DFT results

Compound, Space group, Method, Result
SrCdAsH, P3m1, r2SCAN, density ρ 5.35 g/cc; energy above the convex hull of competing phases 32 meV per atom; cohesive energy (E_coh) 2.75 eV per atom
Sn2TaS2, R3m, vdW-DF-cx, density ρ 7.38 g/cc; energy above the convex hull of competing phases 41 meV per atom; total DOS at the Fermi energy 0.51 per eV per atom